## Sc₃Au₄ (I4/mmm)
DFT (r2SCAN) results
mean Bader effective charge Q_B of Sc: 1.51 e
mean Bader effective charge Q_B of Au: -1.13 e

## CsTl2UCl6 (R3)
r2SCAN+U results
mean Bader effective charge Q_B of Cs: 0.89 e
mean Bader effective charge Q_B of Tl: 0.76 e
mean Bader effective charge Q_B of U: 2.14 e
mean Bader effective charge Q_B of Cl: -0.76 e

## BaPd₂Zn (Pmmn)
DFT (r2SCAN) results
mean Bader effective charge Q_B of Ba: 1.25 e
mean Bader effective charge Q_B of Pd: -0.71 e
mean Bader effective charge Q_B of Zn: 0.17 e

## Al₂Cr₄Se₉ (P3̄c1)
DFT (r2SCAN) results
mean Bader effective charge Q_B of Al: 2.22 e
mean Bader effective charge Q_B of Cr: 1.27 e
mean Bader effective charge Q_B of Se: -1.06 e